* cubic Ba2MnTeO6 (111) (Fm-3m), top layer a half-occupied layer of Mn, then BaO3: r2SCAN+U unoccupied surface-state depth (E_c − E_ss) 0.37 eV, average surface stress (f_xx + f_yy)/2 (positive in tension) -0.2 N/m
* LiCaMgSiN3 (C2/m), (11-1) surface, ending in CaN over LiMg: r²SCAN unoccupied surface-state depth (E_c − E_ss) 1.63 eV, average surface stress (f_xx + f_yy)/2 (positive in tension) 1.5 N/m